Within transition-state theory on HSE06-D3(BJ)//r²SCAN+rVV10, the reaction Mo(PhEt)(PhEt·H)* + H2 → Mo(PhEt·H)(H2)* + PhEt (with the co-reactant's H-H bond parted) on amorphous SiO2 carrying chemisorbed O-Mo(PhEt)(PhEt·H)* (from Mo(PhEt)2 + O-H*, H added to one PhEt), 4.1 OH per nm² (1.45 nm² cell, gas at 10 Pa) (remark: not checked against measurements; a lower path may exist; one patch of a glass that a learned potential made; the precursor's own reaction is doubtful; the slab has a lower form) is found to have a log10 of the rate constant of the reaction from the adsorbed state in s⁻¹ (250 °C) of 1.1.

The reaction [C6H5N]H* + Ta(NMe2)5 → [C6H5N]Ta(NMe2)4* + HNMe2 (Ta(NMe2)5 = pentakis(dimethylamido)tantalum) at a full inhibitor layer of aniline (bound by aniline → C6H6N* + ½ H2; 5.4 per nm²) on bare Cu(111) slab (1.48 nm² cell, gas at 10 Pa) was studied in transition-state theory on optB88-vdW//r²SCAN+rVV10 (remark: not checked against measurements; a lower path may exist; an inhibitor lifts off the surface, over an unknown barrier; from a constrained structure, not a true saddle; includes a rearrangement of the surface; its electronic state is in doubt; with estimated vibrations), where its log10 of the rate constant of the reaction from the adsorbed state in s⁻¹ (250 °C) equals -67.7.

Within transition-state theory on optB88-vdW//r²SCAN+rVV10, the reaction Si-H* + Mo(NtBu)2(NMe2)2 → Si-NMe2* + MoH(NtBu)2(NMe2) (Mo(NtBu)2(NMe2)2 = bis(tert-butylimido)bis(dimethylamido)molybdenum) on 2×1-reconstructed Si(100) with both atoms of each dimer terminated by one H apiece (2.36 nm² cell, gas at 10 Pa) (remark: r2SCAN+rVV10 missed its lab check on sticking probabilities; a lower path may exist; with estimated vibrations) is found to have a log10 of the rate constant of the reaction from the adsorbed state in s⁻¹ (250 °C) of 4.7.

Within transition-state theory on optB88-vdW//r²SCAN+rVV10, the reaction Hf(NMe2)4 → Hf(NMe2)3* + NMe2* (Hf(NMe2)4 = tetrakis(dimethylamido)hafnium) at a full inhibitor layer of diethyl disulfide (bound by Et2S2 → 2 C2H5S*; 2.5 per nm²), less one molecule per cell, on bare Ru(0001) slab (1.57 nm² cell, gas at 10 Pa) (remark: not checked against measurements; with estimated vibrations) is found to have a log10 of the rate constant of the reaction from the adsorbed state in s⁻¹ (250 °C) of 6.7.

The reaction O-H* + Hf(NMe2)4 → O-Hf(NMe2)3* + HNMe2 (Hf(NMe2)4 = tetrakis(dimethylamido)hafnium) at a full inhibitor layer of (dimethylamino)trimethylsilane (bound by SiMe3(NMe2) + H* → SiC3H9* + C2H7N; 3.1 per nm²) on OH-covered m-HfO2(-111) (terminal hydroxyls: 2.3 nm⁻², bridging hydroxyls: 2.3 nm⁻²) (1.31 nm² cell, gas at 10 Pa) was studied in transition-state theory on r²SCAN+rVV10 (remark: not checked against measurements; from a constrained structure, not a true saddle; with estimated vibrations), where its log10 of the rate constant of the reaction from the adsorbed state in s⁻¹ (250 °C) equals -35.6.

Within transition-state theory on rev-vdW-DF2//r²SCAN+rVV10, the reaction [C5H7O2]* + RuCpEt(CO)2 → [C5H7O2]Ru(C5H5)Et(CO)* + CO (RuCpEt(CO)2 = dicarbonyl(cyclopentadienyl)(ethyl)ruthenium) at a full inhibitor layer of acetylacetone (enol) (bound by Hacac → C5H7O2* + ½ H2; 3.4 per nm²), less one molecule per cell, on bare TiN(100) surface (1.78 nm² cell, gas at 10 Pa) (remark: not checked against measurements; from a constrained structure, not a true saddle; its electronic state is in doubt; other bonds change too; with estimated vibrations) is found to have a log10 of the rate constant of the reaction from the adsorbed state in s⁻¹ (250 °C) of -19.0.

The reaction O-H* + Hf(MeCp)2Me2 → O-Hf(MeCp)Me2* + MeCpH (Hf(MeCp)2Me2 = dimethylbis(methylcyclopentadienyl)hafnium) on amorphous MoO3 with 4.1 OH per nm² (a model of molybdenum's native oxide) (1.46 nm² cell, gas at 10 Pa) was studied in transition-state theory on HSE06-D3(BJ)//r²SCAN+rVV10 (remark: r2SCAN+rVV10 missed its lab check on sticking probabilities; an upper limit; from a constrained structure, not a true saddle; one patch of a glass that a learned potential made; with estimated vibrations), where its log10 of the rate constant of the reaction from the adsorbed state in s⁻¹ (250 °C) equals -0.3.

The reaction N-H* + HfCp(NMe2)3 → N-Hf(NMe2)3* + CpH (HfCp(NMe2)3 = (cyclopentadienyl)tris(dimethylamido)hafnium) on amorphous Si3N4 with 4.3×10¹⁴ cm⁻² NH2 and 4.3×10¹⁴ cm⁻² NH (1.16 nm² cell, gas at 10 Pa) was studied in transition-state theory on HSE06-D3(BJ)//r²SCAN+rVV10 (remark: r2SCAN+rVV10 missed its lab check on sticking probabilities; a lower, reacted state exists; crowded by its periodic images; its edge-sharing tetrahedra may be unusually reactive; one patch of a glass that a learned potential made; the slab has a lower form; with estimated vibrations), where its log10 of the rate constant of the reaction from the adsorbed state in s⁻¹ (250 °C) equals -0.3.